Calculated properties

H2O adsorbed on bare cubic TaN(100), distorted, coverage 0.65 per nm², intact
functional: r2SCAN+rVV10
remark: the thin slab distorts; the surface is metastable, as it has a lower form; at best metastable, as a reacted form is lower in r2SCAN+rVV10
shortest bond from adsorbate O to surface Ta: 2.26 Å
largest change in O-H bond length on adsorption: 0.019 Å

gas-phase reaction SiH3(nBu) → SiH4 + C4H8, C4H8: 1-butene
functional: transition-state theory on ωB97M-V//PBE0-D3(BJ)
remark: not checked against measurements
log10 of the high-pressure rate constant in s⁻¹ (200 °C): -21.7
log10 of the high-pressure rate constant in s⁻¹ (300 °C): -15.6
log10 of the high-pressure rate constant in s⁻¹ (400 °C): -11.3

amorphous InGaZnO$_{4}$, O atom (bonded to 2 In, 1 Ga and 1 Zn; to 2 In and 1 Ga without the defect; 2.60 Å from the defect) at interstitial H (charge -1; as H on metal; nearest metals Ga at 1.7 Å, Zn at 1.8 Å, Ga at 2.9 Å, Zn at 2.9 Å and Ga at 3.2 Å)
functional: r2SCAN meta-GGA
remark: not checked against measurements; a learned potential made the glass; usually not the lowest form at this charge; without the cell's charged background, about 0.2 eV higher per unit of positive charge; with the core hole its sign may differ
initial-state O 1s binding-energy shift (relative to its element's mean in the defect-free film): -0.42 eV
initial-state O 1s binding-energy shift (relative to the same atom without the defect): -0.01 eV

aqueous complexation of [Cd(H$_{2}$O)$_{7}$]²⁺ by C$_{2}$H$_{3}$N$_{3}$ yielding [Cd(C$_{2}$H$_{3}$N$_{3}$)(H$_{2}$O)$_{5}$]²⁺ + 2 H$_{2}$O, ligand, in any protonation state: 1,2,4-triazole
functional: ωB97M-V/C-PCM//B3LYP-D4 with no outer waters
remark: the same calculation in ωB97M-V/SMD missed its lab check
log10 of the binding constant at 25 °C: 3.6

MoOCl$_{4}$* + Zn* → MoOCl$_{3}$* + ZnCl* over Mo(110) at an Zn precoverage of 14.3 per nm², 1.12 nm² of surface per periodic cell
functional: rev-vdW-DF2
remark: this method missed its lab check on clean surfaces' barriers; the barrier may be too low, as DFT didn't follow the whole path; DFT didn't follow the whole path
activation barrier from the separately adsorbed reactants: 0.17 eV

PO* + * → O* + P* on Al-terminated Al$_{3}$Ta(110), with * a surface site
functional: RPBE//rev-vdW-DF2
remark: not checked against measurements
reaction energy (each species adsorbed separately): -1.33 eV

gaseous ZnMe(NHtBu), name: (tert-butylamido)(methyl)zinc
functional: B2GP-PLYP-D3(BJ)//ωB97X-D3(BJ)
remark: not checked against measurements
vertical ionization energy: 7.85 eV
adiabatic ionization energy: 7.64 eV

tetragonal GeO$_{2}$, $\mathrm{Ru_{i}}$ defect, chemical potentials referenced to the elemental phases
functional: r2SCAN with HSE06 band edges
remark: a lower state may be missing; not checked against measurements
formation energy with Fermi level in mid gap: 4.35 eV
most stable charge with Fermi level in mid gap: 2 e